DFT results

Within G0W0@r²SCAN (with r²SCAN's spin-orbit coupling added), InAlN2 (Pna21) is found to have a calculated spin-orbit-corrected G0W0 minimum direct gap of 3.11 eV and a calculated ΔE_g (direct minus fundamental, SOC-corrected G0W0) of 0.00 eV.
ZnBe₃Te₄ (No. 121) was studied in DFT (r2SCAN), where its electronic contribution to the dielectric constant from r2SCAN equals 7.13.
Within DFT (r2SCAN), the (10-1) surface of LiCuSc2Se4 (P21/m) is found to have a surface energy of 0.38 J m-2.
Ba₂SrAs₂ (No. 14) was studied in a learned potential, harmonic, on a structure that the potential relaxed and DFT didn't, where its lowest zone-center optical phonon frequency (MLIP, imaginary shown as negative) equals 25 cm⁻¹, its MLIP highest zone-center phonon frequency without the non-analytical correction equals 169 cm⁻¹, its lowest phonon frequency at cell-doubling wavevectors from a machine-learning potential (negative if imaginary) equals 16 cm⁻¹, its most negative phonon frequency (MLIP, 0 if no imaginary modes) equals 0 cm⁻¹, its MLIP maximum phonon frequency equals 187 cm⁻¹ and its ⟨ω_ph⟩ (ML potential) equals 101 cm⁻¹.